First-principles data

Task: estimate the r2SCAN result for the (112̄0) rhombohedral MgLa₂MnO₆ surface (space group #148) (d_slab = 8.2 Å).
Answer: E_vac − E_CBM 4.18 eV

Q: What does LDA give for the (010) orthorhombic Ba₂SeTe surface (space group #59) (d_slab = 13.5 Å)?
A: The E_vac − E_CBM is 2.17 eV.